Simulation summary

amorphous Al2O3 with 7.2 OH/nm², reaction C5H7O2* + H* → Hacac at a full inhibitor layer of acetylacetone (enol) (bound by Hacac + OH* → C5H7O2* + H2O; 3.6 per nm²), A = 1.11 nm² per cell by r2SCAN+rVV10 (remark: this method missed its lab check on layers' densities and losses; one patch of a glass that a learned potential made; the slab has a lower form) → activation barrier 1.15 eV, reaction energy (to the adsorbed products) 0.52 eV, reaction energy (to the separated products) 1.17 eV, desorption energy of the gaseous product 0.65 eV
(0001) surface of β-Si3N4 with NH2 and NH coverages of 6.0 and 6.0 nm⁻², Zr atom (bonded to 4 Cl, and to N of the surface) of intact adsorbed ZrCl4, areal coverage of 0.67 per square nanometer by r2SCAN on r2SCAN+rVV10 geometries → Bader charge of Zr (ground state) 2.39 e
bare Cu(111), reaction RuCp2 → C10H9Ru* + H* (by C-H scission; RuCp2 = bis(cyclopentadienyl)ruthenium) at a full inhibitor layer of 3-hexyne (bound by hexyne → C6H9* + ½ H2; 2.7 per nm²), 1.48 nm² cell by r2SCAN+rVV10 (remark: not checked against measurements; the inhibitors move aside, over an unknown barrier) → reaction energy (from the separated reactants to the adsorbed products) 0.35 eV
pristine amorphous InGaZnO4, etch step CF3I(g) → CF3 (on 1 O) + I (on 2 Zn) (CF3I breaking its C-I bond), simulation cell of 1.16 nm² by r2SCAN+rVV10 (remark: one patch of a glass that a learned potential made; charges from the smooth valence density) → Bader charge of the reacting Zn atom at the transition state 1.19 e, Bader charge of the reacting O atom at the transition state -1.13 e, Bader charge of the reacting C atom at the transition state 2.23 e, Bader charge of the reacting I atom at the transition state -0.27 e
SiMe3Cl adsorbed on fluorinated bixbyite Y2O3(111), with 3.1 bridging F per nm², coverage 0.52 per nm², intact by ωB97M-V//r2SCAN+rVV10 (remark: not checked against measurements; at best metastable, as a reacted form is lower in r2SCAN+rVV10) → adsorption energy (negative if bound) -0.95 eV
amorphous ternary oxide containing indium and gallium in a mole ratio of 1 to 5, O atom (neighbours Ga at 1.84 Å (which has 4 O), Ga at 1.90 Å (5 O), Ga at 1.98 Å (6 O)), pristine, quenched model 1 by LAK ΔSCF on r2SCAN geometries (remark: not checked against measurements; a learned potential made the glass) → core-level O 1s binding-energy shift (relative to its element's mean in the defect-free film) -0.23 eV
cleavage of Rh(CH2CHCH2)(CO)* into Rh(CH2CHCH2)* and CO* on MnP-type RhSi(011) terminated by Si (axis convention b < a < c) by rev-vdW-DF2 (remark: this method missed its lab check; only an estimate, as no saddle converged) → activation barrier from the adsorbed reactant 1.37 eV
ruthenium (P63/mmc, no. 194), biaxial tension, εxx = εyy, σzz = 0, z ⊥ (10-10) by DFT-r2SCAN → mean in-plane true stress (at 0.8% biaxial strain) 5.45 GPa, mean in-plane true stress (at 2% biaxial strain) 12.9 GPa, mean in-plane true stress (at 4% biaxial strain) 23.4 GPa